crystal, space group, method, formation energy [eV per atom]
Ti4Mg3N7, C2/m, r2SCAN, -1.62
TiZr4O5, P31m, r2SCAN+U, -2.89